Co substituting for Ru at the Σ5 (210)[001] symmetric tilt grain boundary in CsCl-type RuAl, substituting for Ru 2.8 Å from the boundary plane, one solute atom per 1.19 nm²
functional: r2SCAN meta-GGA
remark: not checked against measurements
segregation energy from a substitutional site in bulk RuAl (negative if bound): -0.01 eV

Ti substituting for Al at the coincidence interface of RuAl(110) with N-terminated TiN(111), one solute atom per 1.64 nm², matched at 13:21 surface cells, rotated by 11.3°, TiN strained by 1.7% and -1.2%
functional: r2SCAN meta-GGA
remark: not checked against measurements; an idealized interface, with no sites tried inside the TiN
segregation energy from a substitutional site in bulk RuAl (negative if bound) (most stable site): -0.80 eV